Simulation summary

Hf₂ZrRhAu₂Al₃(010) surface (No. 38), 5.8 Å film by DFT-r2SCAN -> work function Φ 3.6 eV
potassium lithium gallium arsenide K₂LiGaAs₂ (No. 64), (110) slab, 9.6 Å film by DFT-PBEsol -> VBM depth below vacuum 3.3 eV